r²SCAN predicts that ZnGe2F6 (C2/c) has a mean Bader basin volume (Zn) of 8.8 Å³, a mean Bader basin volume (Ge) of 17.8 Å³ and a mean Bader basin volume (F) of 14.6 Å³. r²SCAN predicts that ZnGeO3 (zinc metagermanate) (Pmma) has a mean Bader basin volume (Zn) of 9.8 Å³, a mean Bader basin volume (Ge) of 7.7 Å³ and a mean Bader basin volume (O) of 13.9 Å³. r²SCAN gives Remeika phase Sn13Co4Nd3 (Pm-3n) a mean Bader basin volume (Nd) of 20.5 Å³, a mean Bader basin volume (Co) of 15.3 Å³ and a mean Bader basin volume (Sn) of 24.4 Å³. r²SCAN gives MnBiS2Cl (Pnma) a mean Bader basin volume (Bi) of 22.7 Å³, a mean Bader basin volume (Mn) of 11.7 Å³, a mean Bader basin volume (S) of 25.6 Å³ and a mean Bader basin volume (Cl) of 27.6 Å³. r²SCAN+rVV10 predicts that C20H12Cl2N2Pd (P-1) has a mean Bader basin volume (N) of 11.5 Å³, a mean Bader basin volume (H) of 6.5 Å³, a mean Bader basin volume (Pd) of 18.8 Å³, a mean Bader basin volume (C) of 10.8 Å³ and a mean Bader basin volume (Cl) of 32.7 Å³. r²SCAN predicts that Au5CaBaSi2 (P4/mmm) has a mean Bader basin volume (Ba) of 27.6 Å³, a mean Bader basin volume (Ca) of 13.6 Å³, a mean Bader basin volume (Au) of 30.1 Å³ and a mean Bader basin volume (Si) of 13.3 Å³. r²SCAN gives Al9Co2Mg (P6/mmm) a mean Bader basin volume (Mg) of 12.9 Å³, a mean Bader basin volume (Co) of 32.9 Å³ and a mean Bader basin volume (Al) of 13.4 Å³. r²SCAN+rVV10 predicts that C23H34O3 (P1) has a mean Bader basin volume (C) of 8.2 Å³, a mean Bader basin volume (H) of 6.6 Å³ and a mean Bader basin volume (O) of 16.0 Å³. r²SCAN gives Ag3Ca7N2 (Cmmm) a mean Bader basin volume (Ca) of 15.6 Å³, a mean Bader basin volume (Ag) of 44.2 Å³ and a mean Bader basin volume (N) of 20.3 Å³. r²SCAN predicts that GaZnPtRh (F-43m) has a mean Bader basin volume (Rh) of 16.0 Å³, a mean Bader basin volume (Pt) of 18.7 Å³, a mean Bader basin volume (Zn) of 10.0 Å³ and a mean Bader basin volume (Ga) of 10.6 Å³. r²SCAN+U predicts that NiV3O8 (P1) has a mean Bader basin volume (Ni) of 8.7 Å³, a mean Bader basin volume (V) of 6.7 Å³ and a mean Bader basin volume (O) of 13.2 Å³. r²SCAN+rVV10 predicts that CrK2P2S7 (C2/m) has a mean Bader basin volume (K) of 21.6 Å³, a mean Bader basin volume (Cr) of 9.9 Å³, a mean Bader basin volume (P) of 10.5 Å³ and a mean Bader basin volume (S) of 30.5 Å³. r²SCAN predicts that LaMg16Al12 (I-43m) has a mean Bader basin volume (La) of 23.2 Å³, a mean Bader basin volume (Mg) of 8.4 Å³ and a mean Bader basin volume (Al) of 35.5 Å³. r²SCAN+rVV10 predicts that C16H13NO (P-1) has a mean Bader basin volume (C) of 10.4 Å³, a mean Bader basin volume (H) of 6.2 Å³, a mean Bader basin volume (O) of 17.2 Å³ and a mean Bader basin volume (N) of 14.0 Å³. r²SCAN gives SmPmO2Cl2 (P4mm) a mean Bader basin volume (Pm) of 16.4 Å³, a mean Bader basin volume (Sm) of 16.0 Å³, a mean Bader basin volume (O) of 12.4 Å³ and a mean Bader basin volume (Cl) of 25.5 Å³. r²SCAN+rVV10 predicts that C19H15F3N2 (P-1) has a mean Bader basin volume (C) of 10.1 Å³, a mean Bader basin volume (H) of 6.7 Å³, a mean Bader basin volume (N) of 13.0 Å³ and a mean Bader basin volume (F) of 15.9 Å³. r²SCAN+U gives Zn3Fe2Se6O18 (P21/c) a mean Bader basin volume (Zn) of 10.2 Å³, a mean Bader basin volume (Fe) of 7.8 Å³, a mean Bader basin volume (Se) of 15.5 Å³ and a mean Bader basin volume (O) of 14.5 Å³. r²SCAN predicts that UO10H2S2 (P21/c) has a mean Bader basin volume (U) of 14.8 Å³, a mean Bader basin volume (H) of 1.6 Å³, a mean Bader basin volume (S) of 3.5 Å³ and a mean Bader basin volume (O) of 16.9 Å³. r²SCAN+rVV10 gives Cs2Cu2Sb2Se5 (P-1) a mean Bader basin volume (Cs) of 38.3 Å³, a mean Bader basin volume (Cu) of 13.8 Å³, a mean Bader basin volume (Sb) of 26.8 Å³ and a mean Bader basin volume (Se) of 34.8 Å³. r²SCAN predicts that PdNi2Co3 (C2/m) has a mean Bader basin volume (Co) of 10.7 Å³, a mean Bader basin volume (Ni) of 11.0 Å³ and a mean Bader basin volume (Pd) of 14.9 Å³. r²SCAN gives VScMgS4 (Imma) a mean Bader basin volume (Mg) of 6.5 Å³, a mean Bader basin volume (Sc) of 10.0 Å³, a mean Bader basin volume (V) of 10.0 Å³ and a mean Bader basin volume (S) of 29.1 Å³. r²SCAN gives InBa3Si (C2/m) a mean Bader basin volume (Ba) of 37.3 Å³, a mean Bader basin volume (In) of 56.3 Å³ and a mean Bader basin volume (Si) of 34.6 Å³. r²SCAN predicts that OsLi5O6 (C2/m) has a mean Bader basin volume (Li) of 2.8 Å³, a mean Bader basin volume (Os) of 9.2 Å³ and a mean Bader basin volume (O) of 13.2 Å³. r²SCAN predicts that Al6Cu4La (P-6m2) has a mean Bader basin volume (La) of 22.0 Å³, a mean Bader basin volume (Cu) of 22.2 Å³ and a mean Bader basin volume (Al) of 10.6 Å³. r²SCAN+U predicts that Tl2CrSnF6 (Pmmn) has a mean Bader basin volume (Tl) of 31.4 Å³, a mean Bader basin volume (Cr) of 10.5 Å³, a mean Bader basin volume (Sn) of 23.4 Å³ and a mean Bader basin volume (F) of 14.9 Å³. r²SCAN+U predicts that FeK3O3 (C2/m) has a mean Bader basin volume (K) of 19.7 Å³, a mean Bader basin volume (Fe) of 10.4 Å³ and a mean Bader basin volume (O) of 18.5 Å³. r²SCAN+rVV10 predicts that Zr3Mn2Se8 (C2/m) has a mean Bader basin volume (Mn) of 12.3 Å³, a mean Bader basin volume (Zr) of 13.4 Å³ and a mean Bader basin volume (Se) of 31.4 Å³. r²SCAN+rVV10 gives ZnHfCl6 (P-31c) a mean Bader basin volume (Zn) of 10.2 Å³, a mean Bader basin volume (Hf) of 11.4 Å³ and a mean Bader basin volume (Cl) of 29.1 Å³. r²SCAN predicts that SnIn3Pt12 (P4/mmm) has a mean Bader basin volume (Pt) of 17.3 Å³, a mean Bader basin volume (In) of 12.8 Å³ and a mean Bader basin volume (Sn) of 13.4 Å³. r²SCAN predicts that In3Zr12Hf (P4/mmm) has a mean Bader basin volume (Hf) of 24.7 Å³, a mean Bader basin volume (Zr) of 20.8 Å³ and a mean Bader basin volume (In) of 29.0 Å³. r²SCAN gives AlAg2Ca2 (Immm) a mean Bader basin volume (Ca) of 15.5 Å³, a mean Bader basin volume (Ag) of 31.2 Å³ and a mean Bader basin volume (Al) of 26.4 Å³. r²SCAN+U predicts that AgCu2F6 (C2/m) has a mean Bader basin volume (Ag) of 15.7 Å³, a mean Bader basin volume (Cu) of 9.0 Å³ and a mean Bader basin volume (F) of 13.5 Å³.